DFT results

Task: estimate the harmonic transition-state theory on optB88-vdW//rev-vdW-DF2 result for the elementary step Al(CH3)ClF* → Al(CH3)Cl* + F* on the Al-terminated (110) surface of γ-TiAl (remark: the same calculation in rev-vdW-DF2 missed its lab check on barriers).
Answer: lg(k_fwd/s⁻¹) at 200 °C 7.0, lg(k_fwd/s⁻¹) at 300 °C 8.1, lg(k_fwd/s⁻¹) at 400 °C 8.9, log10 of the reverse reaction rate per site in s⁻¹ at unit coverages and 300 °C 11.2 and log10 of the reaction probability per incident gas molecule at 300 °C 0.0

Task: estimate the DFT-HSE06 result for an N vacancy near the interface of amorphous Al2O3 on amorphous Si3N4 (0.2 Å into the amorphous Si3N4 from interface 2, at a site bonded to 2 Al + 2 Si) (remark: one site in one model; a metastable level; this method missed its lab check).
Answer: defect level (+1/0) above EV of a-Si3N4 1.65 eV, conduction band minimum of amorphous Si3N4 minus the (+1/0) charge transition level 2.80 eV, defect level (+1/0) above EV of a-Al2O3 3.79 eV and conduction band minimum of amorphous Al2O3 minus the (+1/0) charge transition level 1.65 eV

Task: estimate the DFT-PBEsol result for the A step (close-packed, with a square microfacet) on the (111) surface of cobalt disilicide (CoSi2) (fluorite-type, stepped (113) surface, no reconstruction, full Si-Co-Si terrace termination, terrace width = 5.4 Å, step height = 1 layer, minimum-energy edge (PBEsol, mid-range μ), CN_min = 5 (Si), Si excess = 1 per period vs bulk + terraces, values for Si with CN = 8 (r_cut = 2.76 Å)).
Answer: outward displacement from the bulk position normal to the vicinal surface 0.05 Å and average bond length change relative to bulk 0.3 %

Q: What does RPBE//rev-vdW-DF2 give for the reaction SiCH3* → CH3* + Si* on Ru(0001) (remark: not checked against measurements)?
A: The reaction energy with each species adsorbed separately is 0.73 eV.

Q: What does transition-state theory on r2SCAN+rVV10 give for the etch step (*N)2(*NH)Si(OH) + H2O(g) → (*N)(*NH)Si(OH)2 + *NH (H2O breaking the Si-N back bond (to *N)) on β-Si3N4(0001) with 6.0 OH and 6.0 NH per nm² (1.50 nm² cell) (remark: this method missed its lab check on barriers; the surface is metastable, as it has a lower form)?
A: The log10 reaction rate (s⁻¹ per free site, from gas, 1 Torr, 25 °C) is -20.9, the log10 reaction rate (s⁻¹ per free site, from gas, 1 Torr, 250 °C) is -11.3, the log10 reaction rate (s⁻¹ per free site, from gas, 1 Torr, 600 °C) is -6.0, the base-10 logarithm of the first-order rate constant in s⁻¹ for reaction of the adsorbed reactant at 25 °C is -20.0, the base-10 logarithm of the first-order rate constant in s⁻¹ for reaction of the adsorbed reactant at 250 °C is -6.2 and the base-10 logarithm of the first-order rate constant in s⁻¹ for reaction of the adsorbed reactant at 600 °C is 1.1.

Task: estimate the DFT-r2SCAN result for Mg_Zn–F_O in indium gallium zinc oxide (InGaZnO4) (space group P2/m) (ordered Ga/Zn rows, defect charge +1, site: O, first shell: 1 × Zn at 1.98 Å, 3 × In at 2.15–2.17 Å) (remark: such values missed their lab check).
Answer: O 1s initial-state CLS (binding-energy scale, perfect-crystal reference) of one atom at a distance of 2.2 Å from the defect centre 0.05 eV, initial-state O 1s core-level shift (CLS) in binding energy vs. pristine bulk, mean over 2 atoms 2.3 Å from the defect centre -0.01 eV, O 1s initial-state CLS (binding-energy scale, perfect-crystal reference) of one atom at a distance of 3.1 Å from the defect centre 0.41 eV, initial-state O 1s core-level shift (CLS) in binding energy vs. pristine bulk, mean over 2 atoms 3.5 Å from the defect centre 0.35 eV, O 1s initial-state CLS (binding-energy scale, perfect-crystal reference) of one atom at a distance of 3.6 Å from the defect centre 0.62 eV and initial-state O 1s core-level shift (CLS) in binding energy vs. pristine bulk, mean over 2 atoms 3.7 Å from the defect centre 0.56 eV

Task: estimate the r2SCAN+rVV10 result for a free-standing (011) film of 8 cation layers cut from monoclinic (P21/c) HfO2 (with 3 × (O replaced by 2 F) on each face per 37 Å² cell) (remark: not checked against measurements).
Answer: mean bond length of F bound to 2 cations (inside the film) 2.18 Å and mean Bader charge of F bound to 2 cations (inside the film) -0.80 e

Task: estimate the rev-vdW-DF2 result for RuCl2(CO)3* → RuCl(CO)3* + Cl* on Ru/Si-terminated RuSi(110) with the CsCl structure.
Answer: TS Ru···Cl distance (bond cleavage) 3.28 Å, modulus of the imaginary harmonic frequency of the transition structure on a rigid slab 64 cm-1, net Bader charge on the adsorbate in the activated complex -1.16 e and zero-point energy correction to the forward activation energy -0.02 eV

Task: estimate the ωB97M-V/SMD//B3LYP-D4 result for aqueous SiH2-SiH2 in the ring SiH2(SiH2)3 (starting structure, before any attack on the bond at the dash).
Answer: Si-Si WBO (bond to leaving group) 1, IAO charge on the central Si atom 0.22 e, IAO charge on the leaving Si 0.22 e, HOMO energy -9.151 eV and LUMO energy (may be a diffuse state) 0.766 eV

Task: estimate the ωB97M-V/SMD//B3LYP-D4 with no outer waters result for the aqueous conversion of [Ru(NH3)(OH)4(H2O)] (octahedral, triplet) to [Ru(NH3)(OH)4] (trigonal bipyramidal, singlet) (equation balanced using liquid H2O) (remark: not checked against measurements).
Answer: standard Gibbs energy difference (products − reactants) at 25 °C -6.9 kJ mol⁻¹

Q: What does DFT-HSE06 give for the Ni_Si defect in 4H-carborundum (4H polytype, charge -1, spin 3/2, on the hexagonal site of Si, about C3v symmetry, nucleus: C with 3 Si at 1.84 to 1.85 Å and 1 Ni at 1.99 Å, 1.99 Å from the atom with the most spin)?
A: The ¹³C hyperfine tensor eigenvalue with the smallest absolute value is 12.5 MHz, the intermediate-magnitude principal value of the ¹³C hyperfine tensor is 12.5 MHz, the A(¹³C) principal value (largest in magnitude) is 28.2 MHz and the core spin-polarisation contribution to the ¹³C Fermi contact term is -5.92 MHz.

Task: estimate the RPBE//rev-vdW-DF2 result for the reaction Rh(EtCp)(cod)* + O* → Rh(cyclo[CH2CH2CHCHCH2CHCHCH])(EtCp)* + OH* on Rh(211) (cod: 1,5-cyclooctadiene).
Answer: Ea relative to separately adsorbed reactants 0.84 eV

Task: estimate the HSE06 ΔSCF on r2SCAN+rVV10 geometries result for a surface Si atom (bonded to 3 O, and to Cl of the adsorbate; 1.5 Å below the adsorbate-free surface's top heavy atom) beside reacted HfCl4 (split into Cl3Hf (on O) and Cl (on Si)) on dehydrated amorphous SiO2 with strained, exposed Si sites and 1.4 free OH/nm² (θ = 0.69 nm⁻²) (remark: its lab check passed, but had no case like this; one small patch, and a learned potential made the glass; the surface is metastable, as it has a lower form; other products may be lower).
Answer: silicon 2p3/2 ionisation energy referred to the adsorbate-free surface's vacuum level after calibration against a single measured line 109.23 eV and Si 2p3/2 binding energy shift relative to the substrate peak 0.38 eV

Q: What does r2SCAN+rVV10 give for Hf0.5Zr0.5O2:Sc (Pca2₁, 12.5% cation-site substitution, 3.12% of O sites vacant for charge balance) ((001)-oriented film at 0% biaxial strain, single Hf14Zr14Sc4O62 special quasirandom structure)?
A: The density ρ is 7.678 g/cc and the effective frequency of the polar phonons is 272 cm-1.

Task: estimate the HSE06 ΔSCF result for the mean line of the regular N atoms inside the amorphous Si3N4 in a stack of model 2 of the SiO2/Si3N4 interface (remark: one small model of the interface).
Answer: EB(N 1s) with respect to the VBM of a-Si3N4, calibrated with a single experimental peak 396.01 eV

Q: What does ωB97X-D3(BJ) give for gaseous SiI4⁻ (doublet, anion of: silicon tetraiodide)?
A: The Hirshfeld partial charge on silicon is 0.06 e, the Hirshfeld q_min(I) is -0.32 e, the Hirshfeld charge of the most positive iodine atom is -0.21 e, the net Hirshfeld spin population at the Si site is 0.31, the lowest Hirshfeld spin population on a single I atom is 0.07 and the maximum Hirshfeld Nα − Nβ on one I atom is 0.28.

Task: estimate the LC-ωPBE-D3(BJ)/SMD//B3LYP-D4 result for the aqueous oxidation of the Si-Si bond of SiH(OSiH3)(SiH3)-SiH3 (a cluster model of silicon's native oxide) by H2O2 (3 further explicit waters, etchant at 1 mol/L, multistep oxidation) (remark: this method missed its lab check).
Answer: free energy of the pre-reaction complex with respect to the isolated reactants at 25 °C 29.6 kJ mol⁻¹, ΔG(INT) vs. separated reactants (adduct, 25 °C) 78.5 kJ mol⁻¹, G_rel of TS2 (Si–O formation, Si–Si and O–O scission, 2 × H transfer, 25 °C, zero at isolated reactants) 103.3 kJ mol⁻¹ and Gibbs free energy change from the separated reactants to the product complex at 25 °C -486.1 kJ mol⁻¹

Q: What does r2SCAN-D4//ωB97X-D3(BJ) give for the gas-phase dissociative ionization e⁻ + MoCpH(CO)3 → MoCp(CO)3 + H⁺ + 2 e⁻ (remark: not checked against measurements)?
A: The thermodynamic threshold (T = 0 K) is 16.39 eV.

Task: estimate the ωB97X-D3(BJ) result for gaseous InCl3(PH3)⁺ (doublet, in loosely held pieces, cation of: trichloro(phosphine)indium) (remark: DFT may falsely share the charge between the ion's pieces).
Answer: E_ZPE 0.825 eV, minimum harmonic frequency ω_min 38 cm-1 and highest harmonic vibrational frequency 2588 cm-1

Task: estimate the B2GP-PLYP-D3(BJ)//ωB97X-D3(BJ) result for the gas-phase ion-pair formation e⁻ + HfO(OH) → HfO⁺ + OH⁻ + e⁻ (remark: not checked against measurements).
Answer: thermodynamic threshold (T = 0 K) 10.73 eV

Task: estimate the r2SCAN+rVV10 result for Pca2₁ HfO2 with La on 3.12% and Nb on 3.12% of the cation sites (fully relaxed at zero stress, one Hf30LaNbO64 special quasirandom structure, uniform switching path that exchanges the polar and spacer layers) (remark: another path to the same state is lower).
Answer: cell volume per cation at the saddle point 35.46 Å3 and calculated energy band gap (at the transition state) 3.9 eV

Q: What does DFT-r2SCAN give for Si at the grain boundary of a Σ3 (110) twist bicrystal of bcc Mo (solute in place of Mo, solute density per area 4.75 nm⁻²)?
A: The shortest silicon-molybdenum distance is 2.61 Å, the closest Si-Si approach is 2.73 Å, the Bader charge of the Si solute is -0.47 e and the change in grain boundary normal expansion with respect to the clean boundary is -0.11 Å.

Q: What does HISS give for interstitial O in amorphous In-Ga oxide (In:Ga = 1:5) (at a site where it rests at charge 0 as a peroxide ion, with O bonded to Ga at 1.89 Å, In at 2.19 Å, and O bonded to Ga at 1.92 Å, Ga at 1.99 Å, Fermi level at the conduction band minimum, against ½O2) (remark: a learned potential made the glass; not checked against measurements, and a related check on crystals missed; a single hole may be bound too weakly; one site in one model; a lower form of another sort isn't counted)?
A: The formation energy in charge state -1 is -0.24 eV.

Task: estimate the PBEsol with a finer k-mesh on r2SCAN+rVV10 geometries result for a shorted capacitor of polar (Pca21) ZrO2 (111) between Mo(111) electrodes (6 cation planes thick, bcc Mo strained to fit the film, abrupt single-domain model, polarization counted from cubic fluorite) (remark: the same calculation in r2SCAN+rVV10 missed its lab check; the electrode is strained by up to 6.8%; includes any change in the interface's bonding).
Answer: electron barrier with polarization pointing away from the electrode minus that with it pointing toward the electrode -0.27 eV